At the harmonic transition-state theory on r2SCAN+rVV10//rev-vdW-DF2 level, surface-mediated loss of the CH₃CH(CH₂)NC(CH₃)NCH(CH₃)CH₃ ligand, Cu(CH₃CH(CH₂)NC(CH₃)NCH(CH₃)CH₃)* → Cu* + CH₃CH(CH₂)NC(CH₃)NCH(CH₃)CH₃*, on Al-terminated θ-CuAl₂(001) (remark: the same calculation in rev-vdW-DF2 missed its lab check on barriers; the surface itself rearranges; the saddle has no imaginary mode on a rigid slab) shows a log10 of the reverse rate constant in s⁻¹ at 300 °C, per site at unit coverages of 5.4.
According to harmonic transition-state theory on r2SCAN+rVV10//rev-vdW-DF2, the elementary step BHCl* + * → BCl* + H* on Rh(211) (remark: the same calculation in rev-vdW-DF2 missed its lab check on barriers; the slab's lower magnetic state isn't used) has a log10 of the reverse rate constant in s⁻¹ at 300 °C, per site at unit coverages of 8.2.
At the harmonic transition-state theory on RPBE//rev-vdW-DF2 level, the reaction Al(hfac)(CH3)2* → Al(hfac)(CH3)* + CH3* on Ru(0001) (hfac: hexafluoroacetylacetonate) shows a log10 of the reverse rate constant in s⁻¹ at 300 °C, per site at unit coverages of 3.9 and a log10 of the reaction probability per incident gas molecule at 300 °C of -10.3.
At the harmonic transition-state theory on rev-vdW-DF2 level, the elementary step IrF₆* + AlCl₃* → IrF₅* + AlCl₃F* on Al/Ir-terminated IrAl(110) (remark: this method missed its lab check on barriers; only an estimate, as no saddle converged) shows a log10 of the reverse rate constant in s⁻¹ at 300 °C, per site at unit coverages of -13.6.